[r²SCAN on r²SCAN+rVV10 geometries] fluorine-terminated m-HfO2(001) with a bridging F density of 7.6 nm⁻², surface Hf atom (bonded to 4 O and 2 F, and to N of the adsorbate; 1.1 Å below the adsorbate-free surface's top heavy atom) beside intact adsorbed N2, coverage 0.95 per nm² (remark: one of several forms of this termination; the surface is metastable, as it has a lower form): atoms-in-molecules (AIM) charge on Hf in the ground state = 2.65 e, Q_Bader of Hf (final state, incl. core-hole charge) = 2.83 e